gaseous GeCl2(OMe2), name: dichloro(dimethyl ether)germanium by r2SCAN-D4//ωB97X-D3(BJ) (remark: not checked against measurements) → vertical ionization energy 9.17 eV, adiabatic ionization energy 8.52 eV, adiabatic electron affinity (the anion is in loosely held pieces) 1.11 eV, anion vertical detachment energy (the anion is in loosely held pieces) 1.94 eV
gaseous ZnH(OH), name: hydrido(hydroxo)zinc by B2GP-PLYP-D3(BJ)//ωB97X-D3(BJ) (remark: not checked against measurements) → vertical ionization energy 11.00 eV, adiabatic ionization energy 10.66 eV
gaseous SiMe3(CH2Ph), name: (benzyl)trimethylsilane by r2SCAN-D4//ωB97X-D3(BJ) (remark: not checked against measurements) → vertical ionization energy 8.09 eV, adiabatic ionization energy 7.69 eV
gaseous [AlBr3]2, name: aluminium tribromide dimer by CCSD(T)//ωB97X-D3(BJ) → vertical ionization energy 10.82 eV, adiabatic ionization energy 9.78 eV
gaseous Ru(EtCp)Me(CO)2, name: dicarbonyl(ethylcyclopentadienyl)(methyl)ruthenium by r2SCAN-D4//ωB97X-D3(BJ) (remark: not checked against measurements) → vertical ionization energy 7.96 eV, adiabatic ionization energy 7.63 eV, adiabatic electron affinity 0.33 eV, anion vertical detachment energy 1.09 eV
gaseous Htriaz, name: 1,3-diisopropyltriazene by r2SCAN-D4//ωB97X-D3(BJ) (remark: this method's mean absolute error is over its lab check's limit) → vertical ionization energy 8.20 eV
gaseous ZnH(SH), name: hydrido(sulfanyl)zinc by PBE0-D3(BJ)//ωB97X-D3(BJ) (remark: not checked against measurements) → vertical ionization energy 9.67 eV, adiabatic ionization energy 9.52 eV, adiabatic electron affinity 0.19 eV, anion vertical detachment energy 1.07 eV
gaseous Si(OH)3, name: trihydroxosilicon by ωB97M-V//ωB97X-D3(BJ) (remark: not checked against measurements) → vertical ionization energy 8.08 eV, adiabatic ionization energy 6.60 eV, vertical electron affinity 0.72 eV, adiabatic electron affinity 1.44 eV, anion vertical detachment energy 2.25 eV